Relaxed structures from a DFT study of an O vacancy holding one H in amorphous In-Si-Zn oxide (In:Si:Zn = 3:1:2)

They can include metastable forms and reference structures, such as a clean host or a free molecule. Learned potentials proposed many of the starting structures, and made any amorphous part.

A periodic cell (HIn30O84Si10Zn20, charge -1), relaxed in HSE06:
145
Lattice="12.3342 0 0 0 12.3342 0 0 0 12.3342" pbc="T T T"
In 7.423 3.991 0.337
O 5.401 4.64 0.513
O 8.625 5.682 0.778
Zn 1.743 6.593 0.819
O 2.339 8.421 0.763
O 6.008 11.239 1.078
O 11.151 0.136 1.224
Zn 0.29 11.204 1.174
In 11.173 2.352 1.252
Zn 5.767 9.347 1.263
O 2.728 2.668 1.418
Zn 8.178 7.431 1.363
O 10.352 7.683 1.432
In 3.86 11.677 1.36
O 11.069 4.544 1.472
O 7.105 1.37 1.665
In 3.743 4.442 1.769
O 0.06 9.296 2.105
O 1.892 11.744 2.064
O 1.928 5.501 2.379
O 7.019 8.521 2.408
O 4.146 9.711 2.494
Zn 1.757 1.465 2.587
O 7.682 3.741 2.626
Si 11.271 8.21 2.647
O 9.59 1.906 2.683
Zn 9.232 4.987 2.671
Si 7.951 2.168 2.778
In 2.068 9.433 2.77
O 8.509 11.209 2.814
Zn 10.108 12.128 2.807
O 0.043 2.533 2.913
In 6.578 12.021 3.043
O 4.555 0.126 3.197
In 12.307 4.895 3.158
O 8.48 6.58 3.534
O 11.932 7.016 3.525
O 4.27 4.918 3.724
In 8.318 9.422 3.733
O 10.396 9.011 3.825
O 7.479 1.394 4.116
O 10.404 4.316 4.223
O 2.894 7.966 4.216
In 4.978 8.834 4.196
Zn 2.669 5.97 4.297
O 2.065 1.189 4.452
In 10.836 2.234 4.55
O 6.516 10.358 4.474
O 10.896 0.025 4.566
O 1.599 10.601 4.608
O 5.928 7.069 4.673
Si 7.527 6.83 4.796
In 3.379 11.986 4.842
O 0.971 4.73 4.983
Zn 0.51 12.287 5.136
In 5.472 4.692 5.35
O 8.237 8.134 5.527
In 1.851 2.948 5.661
O 7.538 5.453 5.703
In 10.919 8.099 5.656
O 4.128 10.168 5.7
O 3.948 3.038 5.776
O 0.013 1.91 5.882
In 2.276 9.053 5.927
O 5.008 0.545 6.049
Zn 7.843 1.573 6.004
In 9.478 4.732 6.064
Zn 9.885 11.676 6.125
O 9.489 2.602 6.266
O 6.387 2.88 6.297
O 0.559 7.913 6.337
O 2.774 5.643 6.394
In 6.095 11.139 6.38
Si 4.986 2.088 6.569
Zn 0.689 5.901 6.621
O 8.004 12.056 6.628
O 10.747 6.288 6.701
O 10.069 9.695 6.805
O 2.027 12.307 6.925
O 5.271 5.645 7.28
O 3.553 7.746 7.548
O 6.202 9.489 7.538
O 11.271 12.148 7.452
Si 3.722 6.124 7.592
In 8.196 9.047 7.605
O 1.629 2.885 7.752
O 1.767 9.84 7.826
In 0.219 1.374 7.885
O 4.657 2.11 8.143
O 8.986 4.688 8.163
Si 2.258 11.335 8.184
Zn 9.407 2.756 8.293
Zn 0.786 8.211 8.37
In 7.058 5.682 8.558
O 8.386 7.261 8.559
O 0.38 6.286 8.675
Zn 3.119 3.267 8.756
In 4.436 9.095 8.774
In 10.812 10.69 8.784
O 3.765 11.124 8.763
In 10.355 6.27 8.92
O 11.268 2.628 9.004
O 3.275 5.402 9.007
O 8.139 1.789 9.321
O 8.788 10.322 9.293
O 11.794 9.049 9.399
O 1.349 12.038 9.376
Zn 7.974 12.084 9.638
In 6.011 2.224 9.709
O 6.319 4.28 9.829
O 6.097 0.081 10.053
O 5.748 6.845 10.13
O 5.775 9.491 10.274
Si 11.6 3.338 10.436
In 1.424 5.625 10.355
O 2.969 8.355 10.369
O 11.321 12.07 10.367
O 3.873 3.093 10.496
O 10.852 4.786 10.459
Zn 4.45 11.522 10.583
O 0.846 3.591 10.716
O 10.13 7.341 10.733
Si 0.536 11.947 10.827
In 4.664 5.096 10.902
Zn 8.905 8.925 10.855
Si 6.014 8.126 11.088
Zn 8.812 2.26 11.232
O 8.494 0.316 11.549
In 11.798 8.736 11.461
H 6.12 2.232 11.587
O 10.835 2.439 11.573
O 1.064 0.839 11.713
O 0.681 10.559 11.672
In 2.687 2.086 11.791
O 2.852 5.512 11.89
O 0.258 6.798 11.864
O 7.41 8.204 11.876
Si 3.321 8.824 11.866
O 10.168 9.867 11.966
O 3.595 10.406 11.952
Zn 10.097 11.748 12.007
O 4.179 0.61 12.053
In 6.483 0.498 12.189
In 10.557 5.957 12.288
O 4.835 8.119 12.279

A periodic cell (HIn30O84Si10Zn20, charge +1), relaxed in r2SCAN:
145
Lattice="12.3342 0 0 0 12.3342 0 0 0 12.3342" pbc="T T T"
In 7.055 3.86 0.377
O 5.273 4.934 0.567
O 8.433 5.463 0.604
O 2.302 8.609 0.598
Zn 9.309 11.166 0.591
Zn 1.658 6.815 0.824
O 6.019 11.426 0.904
Zn 0.335 11.736 1.009
Zn 5.742 9.56 1.14
O 10.946 0.16 1.247
In 11.077 2.348 1.349
Zn 7.798 7.143 1.313
In 3.875 11.857 1.266
O 2.601 2.801 1.373
O 10.909 4.524 1.513
O 10.218 7.514 1.49
O 7.428 1.21 1.741
In 3.522 4.634 1.673
O 0.049 9.027 1.984
O 1.893 11.881 2.047
O 1.697 5.668 2.34
O 6.774 8.479 2.32
O 4.089 9.871 2.368
O 8.63 11.056 2.463
Zn 1.797 1.64 2.648
O 7.64 3.672 2.605
Zn 9.17 4.933 2.626
Si 11.19 8.12 2.631
In 1.981 9.591 2.645
O 9.625 1.9 2.922
Si 7.988 2.141 2.934
In 6.628 11.982 2.937
O 0.04 2.597 2.953
Zn 10.17 12.069 2.989
O 4.639 0.246 3.101
In 12.218 4.895 3.207
O 8.256 6.535 3.351
In 8.301 9.26 3.536
O 3.971 4.912 3.673
O 11.729 6.98 3.691
O 10.365 9.068 3.749
In 4.961 8.816 3.961
O 2.852 8.04 4.076
O 7.405 1.393 4.247
Zn 2.482 6.107 4.223
O 10.342 4.333 4.253
O 6.611 10.333 4.299
O 2.248 1.331 4.465
O 11.016 0.005 4.628
In 10.895 2.256 4.647
O 1.651 10.691 4.566
Si 7.427 6.732 4.725
O 5.817 7.026 4.654
In 3.477 12.012 4.715
O 1.004 4.82 5.039
Zn 0.648 0.026 5.161
In 5.129 4.981 5.358
O 8.201 8.017 5.426
O 4.209 10.152 5.545
O 7.428 5.329 5.583
In 10.997 8.037 5.57
In 2.059 3.074 5.677
O 4.335 3.044 5.837
O 0.158 1.956 5.85
In 2.336 9.074 5.868
O 5.015 0.461 6.066
Zn 7.946 1.373 6.115
In 9.391 4.729 6.071
Zn 10.012 11.538 6.102
In 6.148 11.051 6.239
O 9.511 2.559 6.315
O 3.103 5.568 6.302
O 0.64 7.884 6.336
O 8.115 11.805 6.5
Zn 0.544 5.862 6.656
O 10.763 6.24 6.687
Si 5.056 1.927 6.777
O 10.157 9.588 6.782
O 1.988 0.068 6.937
O 6.601 2.305 7.199
O 5.37 5.719 7.425
O 3.563 7.801 7.498
In 8.224 8.978 7.473
O 6.217 9.469 7.509
O 11.249 12.169 7.489
Si 3.793 6.194 7.628
O 1.613 3.068 7.727
In 0.306 1.385 7.84
O 1.811 9.899 7.764
O 4.352 1.937 8.241
O 8.993 4.663 8.176
Si 2.269 11.392 8.165
Zn 9.584 2.78 8.251
Zn 0.79 8.28 8.345
O 8.439 7.251 8.546
In 7.098 5.71 8.659
O 0.368 6.306 8.655
In 4.473 9.193 8.736
O 3.795 11.232 8.736
Zn 3.065 3.344 8.816
In 10.764 10.647 8.78
In 10.4 6.255 8.897
O 3.249 5.516 9.031
O 11.357 2.548 9.077
O 8.769 10.106 9.269
In 6.119 2.311 9.4
O 1.362 12.077 9.383
O 11.884 9.112 9.487
O 8.467 2.104 9.72
O 6.425 4.277 10.002
O 6.114 0.314 10.075
O 5.725 6.95 10.089
Zn 7.392 11.171 10.091
O 3.033 8.541 10.245
O 5.992 9.618 10.225
H 8.477 2.898 10.281
O 11.268 12.151 10.278
In 1.355 5.675 10.387
O 3.893 3.245 10.52
Si 11.616 3.305 10.503
O 10.88 4.747 10.472
Zn 4.317 11.922 10.507
O 10.159 7.275 10.711
O 0.869 3.578 10.801
Zn 8.952 8.754 10.789
Si 0.473 11.992 10.776
Zn 9.77 0.894 10.879
In 4.609 5.228 10.898
Si 6.055 8.215 11.056
O 10.809 2.412 11.632
In 11.84 8.804 11.584
O 8.337 12.182 11.584
O 0.989 0.864 11.729
In 2.556 2.27 11.738
Si 3.318 9.041 11.748
O 0.616 10.659 11.691
O 3.58 10.636 11.813
O 2.783 5.627 11.935
O 0.199 6.818 11.871
O 7.425 8.16 11.889
O 4.201 0.9 12.018
O 10.097 9.792 11.962
In 6.538 0.949 12.181
O 4.825 8.331 12.175
In 10.459 5.937 12.292

A periodic cell (HIn30O84Si10Zn20, charge +1), relaxed in HSE06:
145
Lattice="12.3342 0 0 0 12.3342 0 0 0 12.3342" pbc="T T T"
In 7.047 3.848 0.381
O 5.262 4.916 0.559
O 8.426 5.457 0.597
O 2.314 8.615 0.607
Zn 9.326 11.167 0.588
Zn 1.66 6.817 0.802
O 6.023 11.433 0.908
Zn 0.35 11.715 1.01
Zn 5.733 9.561 1.139
O 10.967 0.165 1.262
Zn 7.719 7.103 1.309
In 3.886 11.861 1.273
In 11.081 2.35 1.36
O 2.603 2.808 1.377
O 10.916 4.521 1.517
O 10.31 7.487 1.493
O 7.463 1.19 1.732
In 3.523 4.63 1.674
O 1.91 11.893 2.046
O 0.082 9.05 2.067
O 1.702 5.667 2.33
O 6.772 8.484 2.322
O 4.098 9.873 2.383
O 8.647 11.044 2.47
O 7.655 3.658 2.578
Zn 9.178 4.935 2.625
Zn 1.801 1.642 2.656
Si 11.229 8.107 2.656
In 2.009 9.59 2.664
O 9.637 1.906 2.93
Si 8.001 2.134 2.919
In 6.644 11.98 2.925
O 0.04 2.605 2.954
Zn 10.179 12.073 2.993
O 4.657 0.234 3.101
In 12.227 4.898 3.209
O 8.244 6.536 3.334
In 8.302 9.251 3.525
O 3.997 4.931 3.654
O 11.756 6.973 3.723
O 10.354 9.027 3.759
In 4.97 8.829 3.971
O 2.865 8.055 4.091
O 7.404 1.399 4.225
Zn 2.498 6.11 4.21
O 10.355 4.339 4.26
O 6.623 10.341 4.288
O 2.253 1.328 4.479
O 11.018 0.012 4.637
In 10.899 2.266 4.65
O 5.813 7.031 4.639
O 1.685 10.701 4.572
Si 7.418 6.736 4.708
In 3.493 12.015 4.702
O 1.021 4.81 5.043
Zn 0.653 0.023 5.164
In 5.117 4.993 5.354
O 8.179 8.018 5.414
O 4.224 10.162 5.538
O 7.428 5.33 5.554
In 10.997 8.044 5.581
In 2.038 3.055 5.687
O 4.326 3.057 5.841
O 0.146 1.953 5.856
In 2.347 9.085 5.869
O 5.005 0.467 6.07
Zn 7.948 1.398 6.089
In 9.383 4.744 6.06
Zn 10.008 11.542 6.112
In 6.165 11.07 6.216
O 9.515 2.583 6.306
O 3.133 5.608 6.285
O 0.639 7.9 6.334
O 8.11 11.836 6.479
Zn 0.533 5.876 6.645
O 10.751 6.25 6.689
Si 5.052 1.937 6.768
O 10.131 9.579 6.782
O 1.95 0.065 6.959
O 6.599 2.306 7.179
O 5.387 5.734 7.415
O 3.594 7.818 7.51
In 8.21 8.961 7.479
O 6.23 9.525 7.518
O 11.224 12.172 7.516
Si 3.813 6.211 7.622
O 1.614 3.037 7.725
In 0.291 1.378 7.84
O 1.827 9.892 7.759
O 4.375 1.955 8.242
Zn 9.6 2.804 8.247
O 8.987 4.675 8.161
Si 2.251 11.388 8.175
Zn 0.776 8.282 8.337
O 8.42 7.238 8.544
In 7.085 5.703 8.669
O 0.356 6.302 8.663
In 4.472 9.225 8.734
Zn 3.075 3.354 8.799
In 10.737 10.651 8.787
O 3.772 11.246 8.752
In 10.386 6.243 8.898
O 3.254 5.513 9.006
O 11.358 2.541 9.092
O 8.761 10.091 9.27
In 6.158 2.289 9.363
O 1.333 12.053 9.387
O 11.867 9.124 9.468
O 8.471 2.111 9.707
O 6.395 4.249 9.965
O 6.116 0.322 10.088
O 5.72 6.911 10.115
Zn 7.384 11.161 10.1
O 3.049 8.569 10.249
O 5.989 9.586 10.217
H 8.466 2.895 10.272
O 11.251 12.135 10.294
In 1.35 5.666 10.382
O 3.829 3.252 10.532
Si 11.603 3.307 10.516
O 10.846 4.736 10.477
Zn 4.308 11.94 10.52
O 10.155 7.259 10.703
O 0.846 3.593 10.816
Zn 8.938 8.733 10.798
Si 0.457 11.978 10.781
Zn 9.767 0.905 10.881
In 4.595 5.198 10.897
Si 6.037 8.192 11.055
In 11.816 8.79 11.543
O 10.808 2.413 11.649
O 8.338 12.179 11.582
O 0.992 0.849 11.719
O 0.595 10.644 11.69
In 2.544 2.26 11.756
O 0.201 6.829 11.845
Si 3.323 9.049 11.755
O 3.595 10.639 11.832
O 2.779 5.639 11.912
O 7.403 8.142 11.888
O 4.197 0.905 12.035
O 10.088 9.76 11.977
In 6.546 0.953 12.184
O 4.821 8.329 12.18
In 10.459 5.938 12.299

A periodic cell (HIn30O84Si10Zn20, charge +1), relaxed in r2SCAN:
145
Lattice="12.3342 0 0 0 12.3342 0 0 0 12.3342" pbc="T T T"
In 10.45 5.949 0.001
In 7.077 3.837 0.346
H 8.662 0.929 0.532
O 5.342 4.991 0.61
Zn 9.475 11.144 0.624
O 8.407 5.489 0.655
O 2.241 8.594 0.692
Zn 1.63 6.774 0.817
O 6.04 11.42 0.876
Zn 5.708 9.554 1.06
Zn 0.285 11.367 1.218
Zn 7.452 7.019 1.28
O 10.574 7.719 1.335
In 3.863 11.845 1.263
O 11.025 0.083 1.389
In 11.163 2.291 1.358
O 2.673 2.756 1.401
O 10.903 4.544 1.546
In 3.543 4.622 1.672
O 7.338 1.266 1.78
O 1.921 11.883 2.087
O 0.073 9.415 2.204
O 6.673 8.469 2.319
O 1.711 5.656 2.357
O 4.143 9.882 2.388
O 8.643 11.02 2.438
Zn 1.802 1.604 2.659
O 7.639 3.681 2.688
Zn 9.161 4.932 2.654
Si 11.31 8.276 2.652
In 2.084 9.594 2.733
O 9.631 1.906 2.888
In 6.646 11.943 2.916
Si 7.992 2.144 2.974
O 0.061 2.614 2.982
O 4.669 0.237 3.096
Zn 10.151 12.033 3.088
In 12.217 4.95 3.22
O 8.266 6.608 3.313
In 8.289 9.187 3.477
O 4.01 4.936 3.665
O 11.852 7.104 3.667
O 10.334 9.077 3.756
In 5.002 8.811 3.977
O 2.885 8.047 4.12
Zn 2.507 6.1 4.239
O 7.496 1.308 4.278
O 10.363 4.39 4.273
O 6.692 10.344 4.347
O 2.236 1.348 4.506
In 10.901 2.289 4.649
O 1.671 10.738 4.644
O 10.943 0.035 4.738
Si 7.455 6.725 4.723
O 5.846 7.021 4.668
In 3.487 12.048 4.709
O 0.991 4.854 5.071
Zn 0.642 0.05 5.241
In 5.157 4.965 5.36
O 8.235 7.987 5.443
O 7.462 5.301 5.533
O 4.217 10.167 5.526
In 10.99 8.097 5.593
In 2.04 3.096 5.723
O 0.142 1.97 5.895
O 4.306 3.05 5.861
In 2.33 9.097 5.901
O 5.01 0.488 6.095
Zn 7.979 1.435 6.144
In 9.415 4.749 6.115
Zn 9.974 11.589 6.238
O 9.543 2.603 6.317
O 3.144 5.535 6.292
In 6.096 11.048 6.261
O 0.628 7.928 6.364
Zn 0.511 5.91 6.669
O 10.741 6.301 6.72
Si 5.069 1.962 6.798
O 10.105 9.642 6.769
O 8.006 11.908 6.866
O 1.929 0.088 7.052
O 6.618 2.408 7.123
O 5.402 5.721 7.434
O 3.522 7.757 7.503
In 8.199 8.972 7.474
O 6.186 9.428 7.477
Si 3.811 6.153 7.631
O 11.235 12.179 7.595
O 1.645 3.042 7.783
O 1.859 9.89 7.827
In 0.285 1.408 7.9
O 8.988 4.681 8.217
O 4.479 1.968 8.309
Zn 9.522 2.787 8.311
Si 2.266 11.401 8.258
Zn 0.867 8.271 8.418
O 8.421 7.299 8.631
In 7.102 5.716 8.72
O 0.382 6.306 8.663
In 4.385 9.168 8.712
O 3.823 11.237 8.737
Zn 3.117 3.282 8.864
In 10.778 10.644 8.889
O 3.269 5.477 9.033
In 10.412 6.324 8.954
Zn 7.789 11.935 8.987
O 11.33 2.587 9.127
O 8.716 10.241 9.202
O 8.497 1.502 9.297
In 6.37 2.288 9.35
O 11.785 8.986 9.445
O 1.379 12.002 9.514
O 6.468 4.237 10.041
O 6.26 0.271 10.067
O 5.691 6.871 10.113
O 5.768 9.552 10.205
O 2.871 8.484 10.287
In 1.413 5.678 10.381
O 11.284 12.163 10.361
Si 11.627 3.373 10.535
O 10.879 4.806 10.496
Zn 4.541 11.693 10.523
O 3.853 3.251 10.603
Zn 9.836 1.072 10.676
Zn 8.761 8.812 10.724
O 0.88 3.608 10.818
O 10.044 7.31 10.788
In 4.62 5.178 10.936
Si 0.474 11.969 10.904
Si 5.917 8.187 11.042
In 11.682 8.727 11.556
O 10.838 2.478 11.673
O 10.003 9.908 11.729
O 0.992 0.848 11.83
In 2.557 2.205 11.764
O 0.21 6.798 11.82
Si 3.213 8.99 11.782
O 0.537 10.581 11.753
O 3.542 10.578 11.841
O 7.287 8.186 11.896
O 4.229 0.819 11.97
O 2.809 5.622 11.98
O 8.62 0.379 12.064
In 6.413 0.966 12.16
O 4.712 8.248 12.196

A periodic cell (HIn30O84Si10Zn20, charge +1), relaxed in HSE06:
145
Lattice="12.3342 0 0 0 12.3342 0 0 0 12.3342" pbc="T T T"
In 7.07 3.831 0.373
H 8.618 0.913 0.534
O 5.307 4.929 0.603
O 8.412 5.478 0.646
Zn 9.499 11.165 0.626
O 2.267 8.596 0.694
Zn 1.641 6.774 0.793
O 6.047 11.437 0.88
Zn 5.735 9.558 1.06
Zn 0.296 11.357 1.234
Zn 7.507 7.038 1.301
O 10.599 7.688 1.348
In 3.876 11.837 1.264
O 11.045 0.094 1.403
In 11.159 2.302 1.369
O 2.659 2.759 1.402
O 10.914 4.55 1.548
In 3.534 4.609 1.684
O 7.378 1.257 1.769
O 1.94 11.876 2.087
O 0.091 9.393 2.235
O 1.714 5.655 2.347
O 6.71 8.498 2.337
O 4.154 9.88 2.393
O 8.657 11.031 2.455
Zn 1.8 1.6 2.666
O 7.651 3.67 2.668
Zn 9.174 4.926 2.654
Si 11.322 8.254 2.662
In 2.102 9.583 2.735
O 9.644 1.915 2.901
In 6.655 11.954 2.902
Si 8.005 2.14 2.966
O 0.057 2.616 2.982
O 4.679 0.233 3.086
Zn 10.157 12.058 3.095
In 12.227 4.947 3.221
O 8.26 6.59 3.303
In 8.295 9.223 3.504
O 4.024 4.94 3.656
O 11.857 7.087 3.681
O 10.333 9.044 3.758
In 5.014 8.826 3.976
O 2.893 8.061 4.125
Zn 2.52 6.104 4.228
O 7.495 1.315 4.263
O 10.377 4.388 4.283
O 6.694 10.378 4.341
O 2.238 1.334 4.515
O 5.837 7.025 4.641
O 1.699 10.737 4.642
In 10.904 2.297 4.657
Si 7.442 6.733 4.701
In 3.499 12.041 4.682
O 10.944 0.039 4.753
O 1.006 4.839 5.071
Zn 0.647 0.039 5.249
In 5.141 4.982 5.361
O 8.2 8.004 5.42
O 7.456 5.316 5.519
O 4.231 10.172 5.511
In 10.99 8.095 5.595
In 2.023 3.074 5.722
O 0.135 1.966 5.896
O 4.29 3.066 5.869
In 2.346 9.1 5.898
O 4.993 0.494 6.087
Zn 7.971 1.448 6.129
In 9.398 4.759 6.102
In 6.1 11.069 6.244
O 9.536 2.619 6.306
O 3.166 5.584 6.276
O 0.627 7.933 6.349
Zn 9.974 11.581 6.251
Zn 0.498 5.912 6.66
O 10.725 6.304 6.713
Si 5.056 1.968 6.787
O 10.084 9.624 6.759
O 7.999 11.926 6.858
O 1.883 0.081 7.078
O 6.604 2.408 7.105
O 5.41 5.736 7.43
O 3.557 7.781 7.515
In 8.191 8.964 7.483
O 6.204 9.489 7.491
Si 3.824 6.176 7.628
O 11.213 12.187 7.62
O 1.637 3.025 7.77
O 1.854 9.881 7.81
In 0.269 1.411 7.895
O 8.979 4.682 8.202
O 4.484 1.972 8.301
Zn 9.523 2.788 8.303
Si 2.236 11.386 8.266
Zn 0.82 8.275 8.384
O 8.403 7.278 8.608
In 7.088 5.704 8.727
O 0.358 6.305 8.666
In 4.397 9.187 8.732
Zn 3.121 3.294 8.835
O 3.792 11.235 8.752
In 10.386 6.298 8.949
In 10.768 10.662 8.907
O 3.264 5.481 9.009
Zn 7.777 11.928 8.98
O 11.324 2.577 9.141
O 8.725 10.239 9.204
O 8.493 1.503 9.289
In 6.383 2.275 9.32
O 11.797 9.031 9.451
O 1.35 11.963 9.525
O 6.44 4.207 10.002
O 6.25 0.285 10.07
O 5.707 6.812 10.163
O 5.804 9.488 10.195
O 2.913 8.502 10.298
In 1.407 5.678 10.369
O 11.267 12.154 10.39
Si 11.616 3.376 10.541
O 10.846 4.795 10.497
Zn 4.499 11.75 10.519
O 3.796 3.248 10.595
Zn 9.83 1.093 10.685
Zn 8.765 8.813 10.744
O 0.861 3.629 10.815
O 10.051 7.303 10.768
In 4.607 5.139 10.939
Si 0.46 11.959 10.915
Si 5.926 8.145 11.058
In 11.684 8.723 11.536
O 10.846 2.485 11.69
O 0.999 0.845 11.814
In 2.546 2.205 11.777
O 0.21 6.807 11.802
Si 3.246 8.993 11.793
O 10.006 9.872 11.777
O 0.524 10.58 11.772
O 7.295 8.167 11.911
O 3.579 10.577 11.853
O 4.221 0.828 11.987
O 2.801 5.624 11.953
O 8.619 0.376 12.06
In 6.406 0.98 12.155
O 4.733 8.245 12.214
In 10.451 5.949 12.329

A periodic cell (HIn30O84Si10Zn20, charge +1), relaxed in r2SCAN:
145
Lattice="12.3342 0 0 0 12.3342 0 0 0 12.3342" pbc="T T T"
In 7.264 3.93 0.464
O 5.315 4.667 0.477
O 2.318 8.468 0.742
O 8.539 5.598 0.752
Zn 1.692 6.661 0.843
O 6.001 11.147 1.139
O 11.172 0.134 1.211
In 11.198 2.337 1.245
Zn 0.29 11.18 1.153
Zn 8.132 7.381 1.339
Zn 5.718 9.26 1.333
O 2.694 2.659 1.396
In 3.862 11.695 1.365
O 11.004 4.534 1.47
O 10.253 7.638 1.463
O 7.047 1.403 1.623
In 3.616 4.488 1.735
O 0.023 9.251 2.031
O 1.883 11.725 2.058
O 1.833 5.554 2.379
O 6.988 8.423 2.452
O 4.126 9.706 2.521
Zn 1.739 1.453 2.575
O 9.565 1.884 2.635
O 7.643 3.71 2.621
Si 11.211 8.217 2.636
Zn 9.215 4.961 2.662
O 8.463 11.225 2.749
Si 7.936 2.129 2.773
In 2.032 9.447 2.777
Zn 10.094 12.093 2.773
O 0.038 2.545 2.921
In 6.524 12 3.101
O 4.518 0.163 3.203
In 12.251 4.908 3.161
O 8.456 6.465 3.629
O 11.855 7.045 3.575
O 4.187 4.992 3.674
In 8.299 9.436 3.707
O 10.374 9.079 3.796
O 7.472 1.359 4.113
O 10.376 4.288 4.204
O 2.864 7.958 4.234
In 4.95 8.794 4.23
Zn 2.576 5.988 4.311
O 2.013 1.192 4.442
O 10.855 0.022 4.546
In 10.819 2.211 4.539
O 6.5 10.336 4.496
O 1.544 10.607 4.617
O 5.91 7.013 4.754
Si 7.529 6.835 4.874
In 3.337 12 4.863
O 0.938 4.769 4.98
Zn 0.467 12.294 5.13
In 5.388 4.745 5.301
O 8.232 8.177 5.522
In 10.948 8.12 5.621
In 1.823 2.974 5.655
O 3.931 3.046 5.684
O 4.11 10.173 5.722
O 12.325 1.929 5.902
O 7.552 5.539 5.925
In 2.251 9.074 5.944
O 5.033 0.564 6.001
Zn 7.821 1.572 6.012
In 9.529 4.742 6.059
Zn 9.873 11.689 6.123
O 6.38 2.929 6.239
O 9.463 2.6 6.262
O 2.729 5.581 6.445
O 0.565 7.935 6.389
In 6.054 11.129 6.408
Si 4.982 2.117 6.483
Zn 0.651 5.916 6.637
O 10.788 6.3 6.693
O 7.986 12.066 6.704
O 10.098 9.733 6.781
O 2.102 12.324 6.907
O 5.211 5.586 7.301
O 11.313 12.143 7.412
O 6.191 9.444 7.535
Si 3.674 6.103 7.626
O 3.523 7.721 7.563
In 8.222 9.126 7.585
O 1.637 2.906 7.776
In 0.243 1.372 7.904
O 1.854 9.861 7.889
O 4.632 2.152 8.066
O 9.03 4.71 8.19
In 7.127 5.789 8.207
Si 2.343 11.376 8.184
Zn 9.43 2.769 8.259
Zn 0.877 8.222 8.427
O 8.432 7.334 8.547
O 0.391 6.3 8.694
O 3.871 11.195 8.75
Zn 3.122 3.289 8.774
In 4.423 9.101 8.763
In 10.869 10.682 8.757
In 10.401 6.338 8.922
O 11.247 2.605 9.014
O 3.269 5.391 9.075
O 8.101 1.84 9.282
O 8.813 10.369 9.3
O 11.774 8.989 9.381
O 1.43 12.084 9.373
Zn 8.035 12.134 9.545
In 5.966 2.206 9.61
O 6.469 4.322 9.691
O 6.158 0.188 10.136
O 5.744 6.874 10.111
H 7.264 4.275 10.252
O 5.775 9.549 10.282
O 11.388 12.104 10.341
Si 11.576 3.314 10.445
In 1.318 5.58 10.408
O 2.955 8.393 10.35
O 4.08 3.103 10.479
O 10.922 4.81 10.459
Zn 4.512 11.522 10.588
O 0.842 3.501 10.75
O 10.096 7.352 10.766
Si 0.605 11.957 10.817
In 4.596 5.245 10.903
Zn 8.902 8.953 10.863
Si 6.014 8.165 11.081
Zn 8.731 2.249 11.202
O 8.548 0.315 11.508
In 11.8 8.745 11.469
O 10.708 2.474 11.577
O 0.711 10.552 11.644
O 1.152 0.826 11.736
In 2.77 2.098 11.769
Si 3.298 8.877 11.849
O 2.782 5.468 11.942
O 0.224 6.799 11.893
O 7.406 8.217 11.886
O 3.58 10.47 11.931
O 10.171 9.887 11.98
Zn 10.172 11.764 11.961
O 4.375 0.692 12.083
In 6.6 0.318 12.248
In 10.51 5.953 12.294
O 4.808 8.143 12.256
